Simulation summary

Compound & Space group & Functional & Total magnetic moment per atom [μ_B/atom] \\
\hline
Ba2SrLa5Ir2Ga10 & R-3m & r²SCAN+rVV10 & 0.00 \\